[DFT (LDA)] TiP2S6 in R3, #146, sheet, 2 monolayers: E_vac − E_VBM = 6.56 eV
[hybrid DFT (HSE06)] CuZnAs in P63mc, #186, (11-20) face, 8.2-Å-thick slab: E_vac − E_VBM = 4.91 eV
[HSEsol] ZrPt2Se5Te in Cm, #8, sheet, 2 monolayers (remark: doubtful): E_vac − E_VBM = 5.42 eV
[DFT (r2SCAN)] CoI3 in R-3, #148, sheet, 2 monolayers: E_vac − E_VBM = 5.71 eV
[DFT (r2SCAN)] NiTa2O6 in P42/mnm, #136, (0 0 1) face, 13.5-Å-thick slab: E_vac − E_VBM = 6.99 eV
[DFT (r2SCAN)] LaAuS2 in Pmma, #51, (0 0 1) face, 17.3-Å-thick slab: E_vac − E_VBM = 4.57 eV
[rVV10] TaMoReSe6 in Cm, sheet, 3 layers (remark: doubtful): E_vac − E_VBM = 4.96 eV
[vdW-DF-C09] AgAuAl2O4 in P-6m2, #187, (11-20) face, 4.3-Å-thick slab: E_vac − E_VBM = 4.83 eV
[HISS] FeWO4Cl in P4/nmm, #129, sheet, 2 monolayers (remark: not the ground state): E_vac − E_VBM = 9.74 eV
[DFT (r2SCAN)] BaPbF6 in R-3, #148, (11-20) face, 3.7-Å-thick slab: E_vac − E_VBM = 9.52 eV
[hybrid DFT (HSE06)] CsCrTe2 in R-3m, (11-20) surface, 8.3 Å film: E_vac − E_VBM = 3.76 eV
[r²SCAN+rVV10] CsAgBr2 in P4/nmm, #129, (1 0 0) face, 10.4-Å-thick slab: E_vac − E_VBM = 5.65 eV
[hybrid DFT (HSE06)] CdZn3Se2Te2 in Cm, #8, (0 1 0) face, 8.4-Å-thick slab: E_vac − E_VBM = 6.10 eV
[hybrid DFT (HSE06)] FrCdI3 in C2/m, (110) surface, 17.4 Å film: E_vac − E_VBM = 6.75 eV
[r²SCAN+rVV10] CoTeO3 in Pnma, #62, (0 0 1) face, 5.3-Å-thick slab (remark: not the ground state): E_vac − E_VBM = 4.85 eV
[hybrid DFT (HSE06)] Ba4PbAt4, (001) film, about 11 Å thick, orientation given in the ordered crystal's axes, with chlorine in place of the outermost astatine: E_vac − E_VBM = 2.67 eV